Computed values

| Crystal | System | Theory | Remark | E$_{TS}$ relative to the separated reactants [eV] | Activation barrier relative to the adsorbed state [eV] | Change in transition-state energy due to the inhibitor (inhibited − uninhibited, most favorable site on each) [eV] |
|---|---|---|---|---|---|---|
| bare ruthenium(0001) | reaction HfCp(OMe)3 → C8H13HfO3* + H* (by C-H scission; HfCp(OMe)3 = (cyclopentadienyl)trimethoxohafnium) at a full inhibitor layer of bis(dimethylamino)dimethylsilane (bound by SiMe2(NMe2)2 → SiC6H17N2* + ½ H2; 1.9 per nm²), 1.57 nm² cell | optB88-vdW//r²SCAN+rVV10 | not checked against measurements; an unconfirmed saddle | 0.27 | 1.18 | 2.09 |